Computed values

- Ba2SeSI2 (C2): r2SCAN+SOC ΔE_mix vs. C2/m BaSI and C2/m BaSeI 8.547 meV per atom